First-principles data

| formula | space group | case | method | result |
|---|---|---|---|---|
| LaYCu2Sb4 | P4mm | - | r2SCAN+rVV10 | DOS near EF (about ±0.2 eV) 0.280 states/eV per atom |
| tetragonal TaTiPb2O6 | P4/mmm | -0.8% uniaxial strain along [110] | DFT (LDA) | DOS near EF (about ±0.2 eV) 0.269 states/eV per atom; E_strained − E_unstrained 0.350 meV atom⁻¹; uniaxial stress σ (positive in tension) -1.343 GPa |
| orthorhombic Al2NiCo | Pmm2 | +0.5% uniaxial strain along [001] | DFT-PBE | DOS near EF (about ±0.2 eV) 0.629 states/eV per atom; average vF 3.090 10⁵ m/s; E_strained − E_unstrained 0.187 meV atom⁻¹; uniaxial stress σ (positive in tension) 0.847 GPa |
| MgGd2Ge2 | P4/mbm | +0.75% uniaxial strain along [001] | DFT-PBE | DOS near EF (about ±0.2 eV) 0.346 states/eV per atom; spin polarization ratio near the Fermi energy -5.43 %; largest local magnetic moment (spin contribution) 6.813 Bohr magnetons; E_strained − E_unstrained 0.385 meV atom⁻¹; uniaxial stress σ (positive in tension) 0.713 GPa |